Computed values

According to HSE06 hybrid DFT, a neutral Se-on-S antisite in Cd2SSe in I-42d (40-atom cell) has a computed widest gap near the Fermi level of 1.729 eV and a computed gap between filled and empty levels of 1.729 eV.
At the OFR2 level, orthorhombic HfSnO₄ in Pnc2 (remark: doubtful) shows a hole mass (harmonic mean over directions) of 2.297 m_e.
According to r2SCAN meta-GGA, a tetragonal ZrTi₂V₂N₅(110) slab in I4/mmm (6.4 Å film) has a net magnetic moment of 0.33 μB/atom.
According to HSE03, orthorhombic Al₃NP₂ in Imm2 has a computed widest gap near the Fermi level of 0.882 eV and a computed gap between filled and empty levels of 0.882 eV.
According to MS2, A15 Nb3Sn in Pm-3n has a density of states within about 0.4 eV of the Fermi level of 1.142 states/eV per atom.
At the HSE06 hybrid DFT level, cubic ScCo₂ in Fd3̄m (remark: doubtful: the cells may be in different spin or electronic states, so their differences needn't come from the stated change) shows a density of states within about 0.4 eV of the Fermi level of 0.441 states/eV per atom, a spin polarisation near the Fermi level of -36.78 % and a largest spin moment on one atom of 1.672 μB.
At the vdW-DF3-opt2 level, a monoclinic Sr₂PdGe₂(010) slab in C2/m (6.6 Å film) shows a density of states within about 0.2 eV of the Fermi level of 0.619 states/eV per atom.
According to HSE06 hybrid DFT, a neutral Ni-on-Al antisite defect (Ni_Al) in cubic UNi₄Al in F4̄3m (24-atom cell, from the pure elements) (remark: doubtful: it includes the strain energy of another functional's geometry) has a formation energy of 0.29 eV.
According to r2SCAN meta-GGA, a trigonal CuPd₆AuSn₄(101̄0) slab in P3̄m1 (3.9 Å film) has a mean distance to the nearest neighbour of 2.623 Å, a distance between the film's outermost nuclei of 2.925 Å and a shortest distance between two atoms of 2.564 Å.
At the PET-MAD-S 1.6 (machine-learned potential) level, a neutral Cs vacancy (V_Cs) in tetragonal Cs₂NaNbOF₅ in I4mm (30-atom cell, from the pure elements) shows a formation energy of 1.47 eV.
At the r2SCAN+D3(BJ) level, orthorhombic ordered Ta₃Te₀.₅S₁.₅ in Amm2 shows a mean distance from S to its 5 nearest neighbours of 2.566 Å.
According to DFT (PBEsol), alpha-bismuth (remark: doubtful) has a density of states within about 0.4 eV of the Fermi level of 0.250 states/eV per atom.
According to optB86b-vdW, tetragonal AgCuSb in P4/nmm has a density of states within about 0.4 eV of the Fermi level of 0.317 states/eV per atom.
According to r2SCAN meta-GGA, substitutional La on the Pu site (La_Pu) in hexagonal plutonium trichloride (PuCl₃) in P6₃/m (1 in 6) (remark: doubtful) has a density of states within about 0.4 eV of the Fermi level of 0.454 states/eV per atom and a spin polarisation near the Fermi level of 100 %.
According to r2SCAN+D3(BJ)-ATM, a neutral Mg vacancy (V_Mg) in cubic MgSc₂In in Fm3̄m (32-atom cell) has a density of states within about 0.4 eV of the Fermi level of 0.782 states/eV per atom.
At the HSE03 level, substitutional Te on the P site (Te_P) in a sheet of RhPCl₂ (1 in 9) shows a computed widest gap near the Fermi level of 1.330 eV, a computed gap between filled and empty levels of 0.823 eV, a net spin moment of the cell of 1 μB and a largest spin moment on one atom of 0.315 μB.